1. Pb₂LaNbO₆ in P4/mmm, no. 123: WC E_f -2.05 eV atom⁻¹